Calculated properties

Q: What does DFT-HSE06 give for B on Mg's site next to N on O's site in MgO in Fm-3m (charge +1, spin 1/2, about Cs symmetry, nucleus: Mg with 5 O at 2.04 to 2.13 Å and 1 N at 2.25 Å, 2.25 Å from the atom with the most spin, mean of 2 alike) (remark: this charge is never the stable one; the isotropic part lacks core polarization)?
A: The isotropic ²⁵Mg hyperfine coupling a is 1.72 MHz and the axial ²⁵Mg hyperfine coupling b (A∥ = a + 2b) is -0.66 MHz.